With MS-B86bl, we obtain for hexagonal SrPd3Au2 in P6/mmm, No. 191 a formation energy of -0.48 eV per atom.

Calculations on InAl5PAs5 in Pmm2 (at 4 GPa) with hybrid DFT (HSE06) yield a computed smallest direct gap of 1.998 eV.